Computed values

1. bare Cu(111), reaction C8H17S* → C8H17* + S* at a full inhibitor layer of 1-octanethiol (bound by OctSH → C8H17S* + ½ H2; 6.1 per nm²), 1.48 nm² cell: transition-state theory on r2SCAN+rVV10 (remark: this method missed its lab check on layers' densities and losses; the product can fall back, so it assumes a further step that takes 1 s; the products may lie far above their lowest places; with estimated vibrations) lg(r_net / s⁻¹) per site, competing pathways excluded, T = 150 °C -16.7
2. amorphous HfO2 with 6.7×10¹⁴ OH/cm², reaction Hf(NEtMe)4 → HfC12H32N4(H)* (in which the surface's O-H bond parts, with what it took from the surface in brackets; Hf(NEtMe)4 = tetrakis(ethylmethylamido)hafnium) at a full inhibitor layer of ethanol (bound by EtOH + OH* → C2H5O* + H2O; 5.9 per nm²), less one molecule per cell,, in-plane cell area 1.19 nm², pressure of the gas 10 Pa: transition-state theory on optB88-vdW//r2SCAN+rVV10 (remark: not checked against measurements; a product has no bond to the surface, and might desorb; an unconfirmed saddle; crowded by its periodic images; one patch of a glass that a learned potential made; the product can fall back, so it assumes a further step that takes 1 s; with estimated vibrations) lg(r_net / s⁻¹) per site, competing pathways excluded, T = 150 °C -10.3, lg(r_net / s⁻¹) per site, competing pathways excluded, T = 250 °C -11.8, lg(r_net / s⁻¹) per site, competing pathways excluded, T = 350 °C -12.9
3. bare amorphous Al2O3, reaction HfCl4 → HfCl3* + Cl* at a full inhibitor layer of aniline (bound by aniline → C6H6N* + H*; 2.7 per nm²), 1.11 nm² cell, gas at 10 Pa: transition-state theory on rev-vdW-DF2//r2SCAN+rVV10 (remark: not checked against measurements; one patch of a glass that a learned potential made; other bonds change too; the product can fall back, so it assumes a further step that takes 1 s; with estimated vibrations) lg(r_net / s⁻¹) per site, competing pathways excluded, T = 150 °C -15.2, lg(r_net / s⁻¹) per site, competing pathways excluded, T = 250 °C -14.9, lg(r_net / s⁻¹) per site, competing pathways excluded, T = 350 °C -14.7
4. amorphous Ta2O5 surface with 4.7 OH per nm², after dissociative adsorption Ru(chd)(CO)3 → Ru(chd)(CO)2* + CO, reaction Ru(chd)(CO)2* + H2 → Ru(chd)(CO)2(H2) (which leaves the surface), in-plane cell area 1.27 nm², pressure of the gas 10 Pa: transition-state theory on HSE06-D3(BJ)//r2SCAN+rVV10 (remark: not checked against measurements; one patch of a glass that a learned potential made; the precursor's own reaction is doubtful; the saddle may be that of another motion; the slab has a lower form) lg(r_net / s⁻¹) per site, competing pathways excluded, T = 150 °C -2.2, lg(r_net / s⁻¹) per site, competing pathways excluded, T = 250 °C -0.7, lg(r_net / s⁻¹) per site, competing pathways excluded, T = 350 °C 0.2, lg(r_net / s⁻¹) per site, competing pathways excluded, T = 450 °C 0.9
5. bare TiN(100) slab, reaction CH3O3S* + H2 → MeSO3H + H* at a full inhibitor layer of methanesulfonic acid (bound by MeSO3H → CH3SO3* + ½ H2; 5.6 per nm²), in-plane cell area 1.78 nm², pressure of the gas 10 Pa: transition-state theory on rev-vdW-DF2//r2SCAN+rVV10 (remark: r2SCAN+rVV10 missed its lab check on layers' densities and losses) lg(r_net / s⁻¹) per site, competing pathways excluded, T = 150 °C -28.3, lg(r_net / s⁻¹) per site, competing pathways excluded, T = 250 °C -22.3, lg(r_net / s⁻¹) per site, competing pathways excluded, T = 350 °C -18.3, lg(r_net / s⁻¹) per site, competing pathways excluded, T = 450 °C -15.4
6. amorphous SiO2 with 4.1 OH per nm², reaction O-H* + Si(NCO)4 → O-Si(NCO)3* + HNCO at a full inhibitor layer of (dimethylamino)trimethylsilane (bound by SiMe3(NMe2) + H* → SiC3H9* + C2H7N; 2.8 per nm²), 1.45 nm² cell, gas at 10 Pa: transition-state theory on optB88-vdW//r2SCAN+rVV10 (remark: not checked against measurements; one patch of a glass that a learned potential made; the slab has a lower form; with estimated vibrations) lg(r_net / s⁻¹) per site, competing pathways excluded, T = 150 °C -23.6, lg(r_net / s⁻¹) per site, competing pathways excluded, T = 250 °C -19.8, lg(r_net / s⁻¹) per site, competing pathways excluded, T = 350 °C -17.2
7. bare (110) face of tungsten, reaction Hf(OtBu)4 → C16H35HfO4* + H* (by C-H scission; Hf(OtBu)4 = tetrakis(tert-butoxo)hafnium) at a full inhibitor layer of butanethiol (bound by BuSH → C4H9S* + ½ H2; 6.1 per nm²), less one molecule per cell,, in-plane cell area 1.48 nm², pressure of the gas 10 Pa: transition-state theory on r2SCAN+rVV10 (remark: not checked against measurements; assumes that the H is carried off; the reference layer relaxed to a lower form; with estimated vibrations) lg(r_net / s⁻¹) per site, competing pathways excluded, T = 150 °C -27.6, lg(r_net / s⁻¹) per site, competing pathways excluded, T = 250 °C -23.8, lg(r_net / s⁻¹) per site, competing pathways excluded, T = 350 °C -21.1
8. bare (0001) face of ruthenium, reaction TiI4 → TiI3* + I* at a full inhibitor layer of aniline (bound by aniline → C6H6N* + ½ H2; 1.9 per nm²), less one molecule per cell,, in-plane cell area 1.57 nm², pressure of the gas 10 Pa: transition-state theory on rev-vdW-DF2//r2SCAN+rVV10 (remark: not checked against measurements; an unconfirmed saddle; other bonds change too; with estimated vibrations) lg(r_net / s⁻¹) per site, competing pathways excluded, T = 250 °C 4.0, lg(r_net / s⁻¹) per site, competing pathways excluded, T = 400 °C 3.9, lg(r_net / s⁻¹) per site, competing pathways excluded, T = 550 °C 3.9
9. bare (110) face of molybdenum, reaction [C8H18O3P]* + Mo(CO)6 → [C8H18O3P]Mo(CO)5* + CO at a full inhibitor layer of octylphosphonic acid (bound by OctPO3H2 → PC8H18O3* + ½ H2; 5.9 per nm²), in-plane cell area 1.54 nm², pressure of the gas 10 Pa: transition-state theory on optB88-vdW//r2SCAN+rVV10 (remark: not checked against measurements; from a constrained structure, not a true saddle; the final products' energy is unknown; with estimated vibrations) lg(r_net / s⁻¹) per site, competing pathways excluded, T = 150 °C -142.4, lg(r_net / s⁻¹) per site, competing pathways excluded, T = 250 °C -115.8, lg(r_net / s⁻¹) per site, competing pathways excluded, T = 350 °C -97.8
10. clean WC(0001) (W-terminated), reaction Ru(EtCp)2 → C14H17Ru* + H* (by C-H scission; Ru(EtCp)2 = bis(ethylcyclopentadienyl)ruthenium) at a full inhibitor layer of (dimethylamino)trimethylsilane (bound by SiMe3(NMe2) → SiC4H12N* + CH3*; 1.1 per nm²), in-plane cell area 0.88 nm², pressure of the gas 10 Pa: transition-state theory on rev-vdW-DF2//r2SCAN+rVV10 (remark: not checked against measurements; an unconfirmed saddle; assumes that the H is carried off; crowded by its periodic images; with estimated vibrations) lg(r_net / s⁻¹) per site, competing pathways excluded, T = 150 °C 3.2, lg(r_net / s⁻¹) per site, competing pathways excluded, T = 250 °C 2.4, lg(r_net / s⁻¹) per site, competing pathways excluded, T = 350 °C 1.9
11. H-terminated Si(110) (one H per top-layer Si atom), reaction Si-H* + RuO4 → Si-(RuO4·H)*, in-plane cell area 1.25 nm², pressure of the gas 10 Pa: transition-state theory on optB88-vdW//r2SCAN+rVV10 (remark: r2SCAN+rVV10 missed its lab check on sticking probabilities; a lower path may exist; a lower, reacted state exists; an electron probably moves on adsorption) lg(r_net / s⁻¹) per site, competing pathways excluded, T = 150 °C 3.6, lg(r_net / s⁻¹) per site, competing pathways excluded, T = 250 °C 3.2, lg(r_net / s⁻¹) per site, competing pathways excluded, T = 350 °C 2.9, lg(r_net / s⁻¹) per site, competing pathways excluded, T = 450 °C 2.6
12. product state of O-H* + RuCpEt(CO)2 → O-Ru(C5H5)(CO)2* + C2H6 on amorphous TiO2 with 4.1 OH per nm², reaction Ru(C5H5)(CO)2* + H2 → RuH(CO)2* + CpH, in-plane cell area 1.46 nm², pressure of the gas 10 Pa: transition-state theory on HSE06-D3(BJ)//r2SCAN+rVV10 (remark: not checked against measurements; its electronic state is in doubt; one patch of a glass that a learned potential made; with estimated vibrations) lg(r_net / s⁻¹) per site, competing pathways excluded, T = 150 °C -23.2, lg(r_net / s⁻¹) per site, competing pathways excluded, T = 250 °C -18.1, lg(r_net / s⁻¹) per site, competing pathways excluded, T = 350 °C -14.6, lg(r_net / s⁻¹) per site, competing pathways excluded, T = 450 °C -12.1